Calculated properties

crystal & symmetry & method & remark & mixing enthalpy with respect to P63/mmc PtTe and P63/mmc PtSe [meV per atom] \\
\hline
Pt3Te2Se & R32 & mBEEF & doubtful: the cell and its end members may not have kept one structure & 2.415 \\